Simulation summary

Task: estimate the r2SCAN+rVV10 result for Zr3TaTe8 (R-3m).
Answer: ⟨ε_2^inter⟩ (800–2500 nm) 13

Q: What does r2SCAN meta-GGA give for La2InSn2 (P4/mbm)?
A: The ⟨ε_2^inter⟩ (800–2500 nm) is 31.

Q: What does r2SCAN meta-GGA give for Pd8AuP2 (C2/m)?
A: The ⟨ε_2^inter⟩ (800–2500 nm) is 37.

Task: estimate the r2SCAN meta-GGA result for La2Ir2CuSi3 (Amm2).
Answer: ⟨ε_2^inter⟩ (800–2500 nm) 19

Task: estimate the r2SCAN meta-GGA result for La3RhCu2In3 (P-62m).
Answer: ⟨ε_2^inter⟩ (800–2500 nm) 34

Task: estimate the r2SCAN meta-GGA result for V4AlSnC2 (P-6m2).
Answer: ⟨ε_2^inter⟩ (800–2500 nm) 33

Q: What does r2SCAN meta-GGA give for Pd2Pt3Cu3 (C2/m)?
A: The ⟨ε_2^inter⟩ (800–2500 nm) is 66.

Q: What does r2SCAN+rVV10 give for Ba2AgGaN (P21/m)?
A: The ⟨ε_2^inter⟩ (800–2500 nm) is 16.

Task: estimate the r2SCAN meta-GGA result for ScNi2Si2 (P4/nmm).
Answer: ⟨ε_2^inter⟩ (800–2500 nm) 24

Task: estimate the r2SCAN meta-GGA result for Ti2VAl (Cmcm).
Answer: ⟨ε_2^inter⟩ (800–2500 nm) 31

Q: What does r2SCAN meta-GGA give for TiMoB2 (Pmc2_1)?
A: The ⟨ε_2^inter⟩ (800–2500 nm) is 41.

Q: What does r2SCAN meta-GGA give for HfZrPd6 (P6_3/mmc)?
A: The ⟨ε_2^inter⟩ (800–2500 nm) is 13.

Q: What does r2SCAN meta-GGA give for CaRu2GeC (Cmcm)?
A: The ⟨ε_2^inter⟩ (800–2500 nm) is 32.

Q: What does r2SCAN meta-GGA give for La3Zn4Sn2 (C2/m)?
A: The ⟨ε_2^inter⟩ (800–2500 nm) is 28.

Task: estimate the r2SCAN meta-GGA result for Sr3ZnAl4 (Pmmn).
Answer: ⟨ε_2^inter⟩ (800–2500 nm) 22

Q: What does r2SCAN meta-GGA give for MoAl5 (R-3c)?
A: The ⟨ε_2^inter⟩ (800–2500 nm) is 19.

Task: estimate the r2SCAN meta-GGA result for SrPtSnGe2 (I4mm).
Answer: ⟨ε_2^inter⟩ (800–2500 nm) 26

Task: estimate the r2SCAN meta-GGA result for LaPdGaN (P4/nmm).
Answer: ⟨ε_2^inter⟩ (800–2500 nm) 10

Task: estimate the r2SCAN+rVV10 result for TlCePdSe3 (P2_1/m).
Answer: ⟨ε_2^inter⟩ (800–2500 nm) 6.8

Q: What does r2SCAN meta-GGA give for Ca2PdZn4Si3 (P-4m2)?
A: The ⟨ε_2^inter⟩ (800–2500 nm) is 21.

Q: What does r2SCAN meta-GGA give for Mg2TaPt9 (P4/mmm)?
A: The ⟨ε_2^inter⟩ (800–2500 nm) is 32.

Q: What does r2SCAN meta-GGA give for HfCo2Ir (P4/mmm)?
A: The ⟨ε_2^inter⟩ (800–2500 nm) is 31.

Q: What does r2SCAN meta-GGA give for Mg2NbIr5B2 (P4/mbm)?
A: The ⟨ε_2^inter⟩ (800–2500 nm) is 25.

Task: estimate the r2SCAN meta-GGA result for DyPtIn (P-62m).
Answer: ⟨ε_2^inter⟩ (800–2500 nm) 23

Task: estimate the r2SCAN meta-GGA result for Ti3WC4 (I4/mmm).
Answer: ⟨ε_2^inter⟩ (800–2500 nm) 22

Q: What does r2SCAN meta-GGA give for Mg2Rh2As (P4/mbm)?
A: The ⟨ε_2^inter⟩ (800–2500 nm) is 22.

Q: What does r2SCAN meta-GGA give for Cu2SnGeAs4 (I-4)?
A: The ⟨ε_2^inter⟩ (800–2500 nm) is 16.

Task: estimate the r2SCAN meta-GGA result for PdPt2In2 (C2/c).
Answer: ⟨ε_2^inter⟩ (800–2500 nm) 38

Q: What does r2SCAN meta-GGA give for WPd6Pt2 (C2/m)?
A: The ⟨ε_2^inter⟩ (800–2500 nm) is 70.

Q: What does r2SCAN meta-GGA give for Ta6RhIr5 (Immm)?
A: The ⟨ε_2^inter⟩ (800–2500 nm) is 13.

Task: estimate the r2SCAN meta-GGA result for Ti5Bi (P-62m).
Answer: ⟨ε_2^inter⟩ (800–2500 nm) 38

Task: estimate the r2SCAN meta-GGA result for V5Ru6Ir (Immm).
Answer: ⟨ε_2^inter⟩ (800–2500 nm) 55